Calculated properties

Within r2SCAN+rVV10, trigonal CaCl6CsEr (space group P312, trigonal) is found to have an effective mass of holes in the a–b plane of 7.4 m0 and a m*_h,∥c of 10 m0. monoclinic CaLiN3U (space group P21/m, monoclinic) was studied in r2SCAN, where its effective hole mass along a direction tilted 11° from the normal to the b–c plane equals 3.0 m0, its m_h* (∥ b) equals 3.3 m0 and its hole effective mass at 11 degrees from the crystallographic c direction equals 16 m0.